Calculations on the etch step *ZnBr + HBr(g) → *ZnBr-Br + H (on 1 O) (HBr splitting its H-Br bond; once the site has reacted with 1 HBr) on bare amorphous InGaZnO4 (at a site with one Zn that starts bonded to O at 1.95, O at 2.03, O at 2.04 and Br at 2.41 Å, 1.16 nm² cell) with r2SCAN+rVV10 (remark: one patch of a glass that a learned potential made) yield a Zn-Br distance at the transition state (a bond that the reaction forms) of 3.18 Å, a Br-H distance at the transition state (a bond that the reaction breaks) of 1.58 Å and a lower bound on the transition state's imaginary frequency of 218 cm-1.